First-principles data

crystal & space group & functional & net magnetization [μ_B/atom] \\
\hline
Ag₂RaS₂ & I4/mmm & HSEsol & 0.00 \\
MnFeS2 & Pna21 & DFT-r2SCAN & 0.25 \\
InNi₂La₂ & P4/mbm & DFT-r2SCAN & 0.00 \\
ThTaB4 & Cmmm & DFT-r2SCAN & 0.00 \\